DFT results

rev-vdW-DF2 gives the bond-breaking step HCOOH* → CHOH* + O* on chlorine-precovered molybdenum (110), 8.9 Cl nm⁻² (1.12 nm² cell) (remark: not checked against measurements; the layer rearranges into a higher form than its reference, and a lower one may exist) a reaction energy for separately adsorbed reactants and products of -0.48 eV.
r2SCAN meta-GGA gives an In atom (bonded to 6 O; 3.02 Å from the defect) at interstitial H (charge -1; as a hydroxyl; nearest metals Ga at 2.3 Å, Ga at 2.5 Å, Zn at 2.8 Å, In at 2.9 Å and In at 3.0 Å) in non-crystalline InGaZnO₄ (remark: such values missed their lab check, which had only other elements; a learned potential made the glass; it may ionize in a larger cell; metals trap two of the electrons, and in HSE06 such forms are almost never as stable as charge +1; includes a lasting rearrangement of the glass) a ¹¹⁵In quadrupolar coupling constant C_Q of -171 MHz and an asymmetry parameter of the nuclear quadrupole interaction of 0.73.
harmonic transition-state theory on RPBE//rev-vdW-DF2 predicts that the reaction Ni(PF3)3* → Ni(PF3)2* + PF3* on Al/Ni-terminated NiAl(110) (remark: an earlier saddle may be higher) has a decadic logarithm of the forward rate coefficient in s⁻¹ at 200 °C of 10.1, a decadic logarithm of the forward rate coefficient in s⁻¹ at 300 °C of 10.5, a decadic logarithm of the forward rate coefficient in s⁻¹ at 400 °C of 10.8 and a log10 of the reverse reaction rate per site in s⁻¹ at unit coverages and 300 °C of 7.0.
transition-state theory on PBEsol with r2SCAN+rVV10's prefactor gives an individual Co adatom on Ru(0001) at +1.5% (tensile) in-plane biaxial strain (remark: not checked against measurements) an adatom hop rate per path along the easy diffusion direction at 25 °C of 3.5e+06 s⁻¹, an adatom hop rate per path along the easy diffusion direction at 100 °C of 5.5e+07 s⁻¹, an adatom hop rate per path along the easy diffusion direction at 250 °C of 1.3e+09 s⁻¹ and an adatom hop rate per path along the easy diffusion direction at 400 °C of 7.2e+09 s⁻¹.
DFT (PBEsol) gives yttrium- and fluorine-doped TiO₂ anatase (2 Y in place of titanium and 2 F in place of oxygen in 8 formula units) (lowest arrangement found, stress-free, space group P-1, the ideal anatase cell's axes a ≤ b, single domain at 0 K and fixed strain) (remark: the same calculation in r2SCAN+rVV10 missed its lab check; the anatase cell is partly reconstructed) a b-axis large-signal dielectric constant κ for a ±1 MV/cm field swing of 61.1, a change in polarization along b on applying 1 MV/cm of 5.32 μC cm⁻² and a stored energy density U under an electric field of 1 MV/cm along b of 2.59 J/cm³.
r2SCAN+rVV10 gives a rutile TiO₂ supercell (8 formula units) with 2 Sc substituting for Ti and 2 Cl for O (lowest arrangement found, stress-free, space group Imma, the ideal rutile cell's axes a ≤ b) (remark: this method missed its lab check; undoped rutile TiO2 comes out much too soft) a soft-mode frequency ωs in the a direction of 65 cm⁻¹, a polar soft-mode frequency ωSM along b of 65 cm⁻¹, a soft-mode frequency along the c axis of 68 cm⁻¹, a proportion of the ionic dielectric response along a arising from the soft phonon of 0.20, a fraction of the b-axis ionic permittivity due to the soft mode of 0.20 and a proportion of the ionic dielectric response along c arising from the soft phonon of 0.11.
transition-state theory on optB88-vdW//r2SCAN+rVV10 predicts that the reaction Hf(NMe2)4 → Hf(NMe2)3* + NMe2* (Hf(NMe2)4 = tetrakis(dimethylamido)hafnium) at a full inhibitor layer of iodoethane (bound by EtI → C2H4* + I* + ½ H2; 2.7 per nm²), less one molecule per cell, on bare W(110) (1.48 nm² cell, gas at 10 Pa) (remark: not checked against measurements; from a constrained structure, not a true saddle; the inhibitors move aside, over an unknown barrier; the reference layer relaxed to a lower form; with estimated vibrations) has a log10 of the surface reaction rate constant relative to the adsorbed state, k in s⁻¹, T = 250 °C of -0.7.
r2SCAN+rVV10 predicts that HfO₂ (Pca2₁) doped with Sn at 6.25% of the cation sublattice ((001) film at -2% biaxial strain, one quasi-random Hf30Sn2O64 cell) (remark: not checked against measurements) has a calculated electronic band gap (counting any defect levels) of 4.62 eV.
rev-vdW-DF2 on r2SCAN+rVV10 geometries gives one Cl2 molecule in amorphous SiO₂ (low density) (remark: not checked against measurements; the glass is a bond-switching model) a ΔE_sol (free gas → lowest-energy site, negative if exothermic, median over 5 cells) of -0.48 eV.
HSE06 (partly with r2SCAN force constants) + T-matrix and Boltzmann transport predicts that interstitial H in β-Si3N4 (P63/m) (charge -1, no free-carrier scattering, 1e20 defects/cm³) (remark: the same calculation in r2SCAN missed its lab check on dopants that give free carriers; the defect's scattering is probably a little low; this method makes the pure crystal's conductivity far too high) has a mean inverse phonon lifetime at 2 THz from defect-induced force-constant changes alone of 0.30 ns⁻¹, a mean inverse phonon lifetime at 3 THz from defect-induced force-constant changes alone of 2.9 ns⁻¹, a mean inverse phonon lifetime at 4 THz from defect-induced force-constant changes alone of 4.6 ns⁻¹, a mean inverse phonon lifetime at 6 THz from defect-induced force-constant changes alone of 34 ns⁻¹, a mean inverse phonon lifetime at 8 THz from defect-induced force-constant changes alone of 65 ns⁻¹ and a mean inverse phonon lifetime at 12 THz from defect-induced force-constant changes alone of 79 ns⁻¹.
ωB97M-V//PBE0-D3(BJ) predicts that the gas-phase reaction Pb(NEt2)2 → Pb(NHEt)(NEt2) + C2H4 (remark: not checked against measurements) has a ΔH_rxn at 298 K of 62.2 kJ mol⁻¹, a reaction Gibbs free energy at 298 K and 1 bar of 12 kJ mol⁻¹, a reaction Gibbs free energy at 500 K and 1 bar of -23 kJ mol⁻¹ and a reaction Gibbs free energy at 700 K and 1 bar of -58 kJ mol⁻¹.
ωB97M-V//ωB97X-D3(BJ) predicts that gaseous PH2(NEtMe) (name: (ethylmethylamino)phosphine) has a N 2p weight in the hole orbital created by vertical ionization of 66 %, a H 1s weight in the hole orbital created by vertical ionization of 20 %, a C 2p weight in the hole orbital created by vertical ionization of 8 % and an rms radius of the orbital vacated by ionization without geometry relaxation of 1.6 Å.